Simulation summary

monoclinic MgHgSe2 [C2/m, #12] by HSE06 => calculated band gap 1.73 eV
trigonal (NH4)2CrF5·6H2O [P-3c1, #165] by r²SCAN+U+rVV10 shifted to the HSE06 gap => onset of direct absorption at 1 per μm 7.42 eV, calculated onset above band gap 1.42 eV, onset of direct absorption at 10 per μm 7.51 eV, direct absorption at 589 nm 0.00 per μm, efficiency of an ideal solar cell 0.5 μm thick by direct absorption 0.0 %
orthorhombic FeCo5Pt6 [Immm, #71] by r2SCAN => formation energy -0.18 eV/atom
trigonal MgGaIO6 [P-31c, #163] by r2SCAN => field gradient Vzz (O) 13.6 ×10²¹ V/m², field gradient's asymmetry (O) 0.70, quadrupole coupling size (O) 8.44 MHz, highest NQR line (O) 2.35 MHz
BaLaPd2In4 [Amm2] by r2SCAN => interband ε2 (3 eV) 11, interband ε2 (5 eV) 5.6
triclinic Ca2CrWO6 [P-1, #2] by r²SCAN+U => sizes of spin moments (with spin-orbit coupling, Cr) 2.33 μB, sizes of spin moments (with spin-orbit coupling, W) 0.38 μB, net spin moment (with spin-orbit coupling) 2.03 μB per formula unit
Rh3Zn3Sb [R-3m] by r2SCAN => interband ε2 (0.5 eV) 45, interband ε2 (0.75 eV) 30, interband ε2 (1 eV) 38, interband ε2 (1.25 eV) 31, interband ε2 (1.5 eV) 31, interband ε2 (2 eV) 19
orthorhombic Y4Ni3Cu [Pmm2, #25] by r2SCAN => width of hyperbolic range 0.00 eV, mean interband ε2 from 800 to 2500 nm 36
orthorhombic Y2Pt2Zn [Immm, #71] by r2SCAN => formation energy -1.12 eV/atom
cubic Rh3S4 [Fd-3m, #227] by HSE06 => calculated band gap 0.56 eV
monoclinic K2MgSnBr6 [P2_1/c, #14] by r²SCAN+rVV10 => calculated least direct gap 3.31 eV, calculated band gap with spin-orbit coupling 3.04 eV
AuIr2S4 [Fd-3m] by r2SCAN (remark: metallic, and in good metals electrons carry most of the heat) => bulk over shear modulus 4.04, longitudinal sound speed 4.32 km/s, transverse sound speed 1.86 km/s, mean sound speed 2.10 km/s, Debye temperature 238 K, minimum lattice thermal conductivity 0.65 W/(m K)
hexagonal BaAg2Ga [P6_3/mmc, #194] by r2SCAN => interband ε2 (0.5 eV) 41, interband ε2 (0.75 eV) 38, interband ε2 (1 eV) 22, interband ε2 (1.25 eV) 15, interband ε2 (1.5 eV) 11, interband ε2 (2 eV) 11
cubic copper thiophosphate (Cu3PS4) [P-43m, #215] by r2SCAN => mean Bader basin volume (Cu) 13.3 Å³, mean Bader basin volume (P) 11.9 Å³, mean Bader basin volume (S) 21.4 Å³
Bi2MnRuO8 [Cmmm] by r²SCAN+U => electrons per atom (filled shells, Bi 6s) 1.3, band centre from the Fermi level (filled shells, Bi 6s) -9.68 eV, electrons per atom (filled shells, Bi 6p) 1.1, band centre from the Fermi level (filled shells, Bi 6p) -5.63 eV, electrons per atom (filled shells, Mn 3d) 4.9, band centre from the Fermi level (filled shells, Mn 3d) -3.97 eV
La2Pt4Al3 [Cmce] by r2SCAN => mean Bader charge (La) 1.55 e, mean Bader charge (Pt) -2.10 e, mean Bader charge (Al) 1.77 e
La4NiSi3 [Pmm2] by r2SCAN => mean Bader basin volume (La) 25.7 Å³, mean Bader basin volume (Ni) 22.4 Å³, mean Bader basin volume (Si) 26.0 Å³
tetragonal NiIr [P4/mmm, #123] by r2SCAN => mean Bader charge (Ni) 0.32 e, mean Bader charge (Ir) -0.32 e
tetragonal Tl2InGaTe4 [I-42m, #121] by r²SCAN+rVV10 => formation energy -0.46 eV/atom
tetragonal Ti4CrSb2 [I4/mcm, #140] by r2SCAN => electrons per atom (filled shells, Ti 3d) 2.9, band centre from the Fermi level (filled shells, Ti 3d) -1.50 eV, electrons per atom (filled shells, Cr 3d) 5.2, band centre from the Fermi level (filled shells, Cr 3d) -1.76 eV, electrons per atom (filled shells, Sb 5s) 1.6, band centre from the Fermi level (filled shells, Sb 5s) -9.63 eV
hexagonal HfNiP [P-6m2, #187] by r2SCAN => permittivity at 633 nm (ε1) 2.9, permittivity at 633 nm (ε2) 13
C10H22Cl6Ga2Se2 [P-1] by r²SCAN+rVV10 shifted to the HSE06 gap => refractive index at long wavelengths 1.73, electronic permittivity 2.98, refractive index at 589 nm 1.75, birefringence at long wavelengths 0.075, birefringence at 589 nm 0.081, Abbe number 39
monoclinic KYAs2O7 [C2, #5] by HSE06 => calculated band gap 5.85 eV
hexagonal Cs6TiS4 [P6_3mc, #186] by r²SCAN+rVV10 => hole mass (in the ab plane) 4.9 m_e, hole mass (along c) 14 m_e